Calculated properties

## Ag2AuZn2 in C2/m, #12
r2SCAN results
reflectance (450 nm): 57 %
reflectance (550 nm): 77 %
reflectance (633 nm): 83 %
reflectance (650 nm): 85 %

## Sr5Ir6O18 in Im-3
r2SCAN results
reflectance (450 nm): 22 %
reflectance (550 nm): 17 %
reflectance (633 nm): 11 %
reflectance (650 nm): 10 %

## LaZn2GaGe in Imm2, #44
r2SCAN results
reflectance (450 nm): 59 %
reflectance (550 nm): 54 %
reflectance (633 nm): 56 %
reflectance (650 nm): 56 %

## Ti3Ir2Cu in Cmmm
r2SCAN results
reflectance (450 nm): 43 %
reflectance (550 nm): 47 %
reflectance (633 nm): 56 %
reflectance (650 nm): 57 %

## Sr2RhSb2 in C2/m
r2SCAN+rVV10 results
reflectance (450 nm): 33 %
reflectance (550 nm): 34 %
reflectance (633 nm): 35 %
reflectance (650 nm): 36 %

## VGe2 in I4/mcm, #140
r2SCAN results
reflectance (450 nm): 52 %
reflectance (550 nm): 54 %
reflectance (633 nm): 55 %
reflectance (650 nm): 55 %

## Ca4MgGa in C2/c, #15
r2SCAN results
reflectance (450 nm): 55 %
reflectance (550 nm): 67 %
reflectance (633 nm): 70 %
reflectance (650 nm): 70 %

## Pd2AuSi4 in R-3m, #166
r2SCAN results
reflectance (450 nm): 49 %
reflectance (550 nm): 53 %
reflectance (633 nm): 58 %
reflectance (650 nm): 59 %

## Sr2Au in Pnma
r2SCAN results
reflectance (450 nm): 56 %
reflectance (550 nm): 69 %
reflectance (633 nm): 65 %
reflectance (650 nm): 65 %

## CeIr3B2 in P6/mmm, #191
r2SCAN results
reflectance (450 nm): 51 %
reflectance (550 nm): 54 %
reflectance (633 nm): 56 %
reflectance (650 nm): 55 %

## CaYbAsBr in R3m
r2SCAN+rVV10 results
reflectance (450 nm): 26 %
reflectance (550 nm): 23 %
reflectance (633 nm): 19 %
reflectance (650 nm): 19 %

## Ba2AuZn6Al in C2/m, #12
r2SCAN results
reflectance (450 nm): 58 %
reflectance (550 nm): 60 %
reflectance (633 nm): 65 %
reflectance (650 nm): 65 %

## BaAuO2 in P6_3/mmc, #194
r2SCAN results
reflectance (450 nm): 22 %
reflectance (550 nm): 18 %
reflectance (633 nm): 18 %
reflectance (650 nm): 18 %

## Sc3AuO in I4/mcm, #140
r2SCAN results
reflectance (450 nm): 42 %
reflectance (550 nm): 42 %
reflectance (633 nm): 48 %
reflectance (650 nm): 49 %

## Mn2Fe in Cmcm
r2SCAN results
reflectance (450 nm): 50 %
reflectance (550 nm): 52 %
reflectance (633 nm): 56 %
reflectance (650 nm): 56 %

## BiRh2Te3 in P-3m1, #164
r2SCAN+rVV10 results
reflectance (450 nm): 55 %
reflectance (550 nm): 55 %
reflectance (633 nm): 54 %
reflectance (650 nm): 54 %

## Ba2Au3Ga in Fmmm, #69
r2SCAN results
reflectance (450 nm): 50 %
reflectance (550 nm): 56 %
reflectance (633 nm): 54 %
reflectance (650 nm): 55 %

## Ti2Te in I4/mmm, #139
r2SCAN results
reflectance (450 nm): 56 %
reflectance (550 nm): 50 %
reflectance (633 nm): 55 %
reflectance (650 nm): 55 %

## Hf2NiPt5 in Pbam, #55
r2SCAN results
reflectance (450 nm): 58 %
reflectance (550 nm): 55 %
reflectance (633 nm): 59 %
reflectance (650 nm): 59 %

## Sc4PdAl3 in P4/mmm, #123
r2SCAN results
reflectance (450 nm): 51 %
reflectance (550 nm): 57 %
reflectance (633 nm): 60 %
reflectance (650 nm): 60 %

## Y4ScAl5 in P4/mmm, #123
r2SCAN results
reflectance (450 nm): 58 %
reflectance (550 nm): 61 %
reflectance (633 nm): 62 %
reflectance (650 nm): 62 %

## Rh3PdGa2 in Pmc2_1, #26
r2SCAN results
reflectance (450 nm): 57 %
reflectance (550 nm): 65 %
reflectance (633 nm): 67 %
reflectance (650 nm): 66 %

## ScPt2Cu in P4/mmm, #123
r2SCAN results
reflectance (450 nm): 61 %
reflectance (550 nm): 60 %
reflectance (633 nm): 64 %
reflectance (650 nm): 64 %

## Ni4AuGa3 in P4/mmm, #123
r2SCAN results
reflectance (450 nm): 44 %
reflectance (550 nm): 49 %
reflectance (633 nm): 55 %
reflectance (650 nm): 56 %